Calculated properties

Formula  Case  Theory  Remark  Solute segregation energy, referenced to a substitutional site in bulk RhAl (negative values favour segregation) [eV]
Σ5 (310)[001] symmetric tilt coincidence-site-lattice boundary in CsCl-type RhAl with Rh occupying the Al site  Al site at 1.9 Å from the GB plane, 1 antisite/0.84 nm²  DFT-r2SCAN  not checked against measurements  -0.28